DFT results

Ba2Sc2O5 (barium scandium oxide) [No. 55]; r²SCAN; density 5.24 g/cm3; energy relative to the most stable decomposition products 18 meV atom⁻¹; atomisation energy per atom 6.35 eV/atom